Computed values

formula; space group; functional; calculated E_gap [eV]
AgCSe3; R-3c; hybrid DFT (HSE06); 0.0